{"formula": "Re1 Si1 Zr1", "sg": "P-62m", "xc": "DFT (r2SCAN)", "net spin moment [μ_B/atom]": 0.00}
{"formula": "I1 Pr3 S8 Si2", "sg": "C2/c", "xc": "r2SCAN+rVV10", "remark": "4f moments left out", "net spin moment [μ_B/atom]": 0.00}
{"formula": "Cd4 Ge1 S6", "sg": "Cc", "xc": "hybrid DFT (HSE06)", "net spin moment [μ_B/atom]": 0.00}
{"formula": "Ge1 Sc1 Te3", "sg": "P21/m", "xc": "r2SCANh", "net spin moment [μ_B/atom]": 0.00}
{"formula": "O41 Sr7 Te12 V4", "sg": "P-1", "xc": "DFT (r2SCAN)", "net spin moment [μ_B/atom]": 0.00}
{"formula": "Cu2 K2 Te4 Zr1", "sg": "Fmm2", "xc": "r2SCAN+rVV10", "net spin moment [μ_B/atom]": 0.00}
{"formula": "Ac1 As5", "sg": "P21/m", "xc": "DFT (r2SCAN)", "net spin moment [μ_B/atom]": 0.00}
{"formula": "Cu3 Ge1 Li2", "sg": "R-3m", "xc": "r2SCAN+rVV10", "net spin moment [μ_B/atom]": 0.00}
{"formula": "Ga1 Y1 Zr2", "sg": "P4/mmm", "xc": "DFT (r2SCAN)", "net spin moment [μ_B/atom]": 0.00}
{"formula": "Al2 O6 Sr3", "sg": "R32", "xc": "DFT (r2SCAN)", "net spin moment [μ_B/atom]": 0.00}
{"formula": "Au4 Cd2 La1", "sg": "I4/mmm", "xc": "DFT (r2SCAN)", "net spin moment [μ_B/atom]": 0.00}
{"formula": "Ag8 Al2 Ga1", "sg": "P21/m", "xc": "DFT (r2SCAN)", "net spin moment [μ_B/atom]": 0.00}
{"formula": "Ga3 Ge1 K1", "sg": "I4mm", "xc": "r2SCAN+rVV10", "net spin moment [μ_B/atom]": 0.00}
{"formula": "Al7 Cu8 Ga1 S32 Zn16", "sg": "I-42m", "xc": "B3LYP", "net spin moment [μ_B/atom]": 0.00}
{"formula": "K1 Na3 O5 W1", "sg": "C2/m", "xc": "DFT (r2SCAN)", "net spin moment [μ_B/atom]": 0.00}
{"formula": "Ni5 Pr1", "sg": "P6/mmm", "xc": "DFT (r2SCAN)", "remark": "4f moments left out", "net spin moment [μ_B/atom]": 0.31}
{"formula": "Ni2PdTe4", "sg": "Fd-3m", "xc": "DFT (r2SCAN)", "net spin moment [μ_B/atom]": 0.06}
{"formula": "Co7 Si16 Sn1", "sg": "Fm-3m", "xc": "DFT (r2SCAN)", "net spin moment [μ_B/atom]": 0.00}
{"formula": "F4 Ga1 H4 N1", "sg": "I4/mcm", "xc": "r2SCAN+rVV10", "net spin moment [μ_B/atom]": 0.00}
{"formula": "Bi1 Rh1 Sm1", "sg": "Pnma", "xc": "DFT (r2SCAN)", "remark": "4f moments left out", "net spin moment [μ_B/atom]": 0.00}
{"formula": "O6 Pd3 Pt1 Rb2", "sg": "R-3m", "xc": "DFT (r2SCAN)", "net spin moment [μ_B/atom]": 0.00}
{"formula": "Al1 F6 Li1 Sr1", "sg": "P-31c", "xc": "DFT (r2SCAN)", "net spin moment [μ_B/atom]": 0.00}
{"formula": "Fe5 Pt1", "sg": "Cmmm", "xc": "DFT (r2SCAN)", "net spin moment [μ_B/atom]": 2.44}
{"formula": "Ag6 O8 Se1 Si1", "sg": "I41/amd", "xc": "DFT (r2SCAN)", "net spin moment [μ_B/atom]": 0.00}